orthorhombic BeCu2SiS4 (#31) by r²SCAN -> net spin moment 0.00 μ_B/atom
cubic AuGe4P3 (#215) by r2SCAN+rVV10 -> E_f 0.14 eV/atom
orthorhombic Al2NiZr (021) surface (#63), spin polarization neglected by r2SCAN+rVV10 -> WF 4.00 eV
orthorhombic Mo2WB3 (#63) by r2SCAN+D4 -> calculated density 11.04 g/cc, energy above the lowest-energy combination of other phases 10 meV per atom, DOS(E_F) 0.42 per eV per atom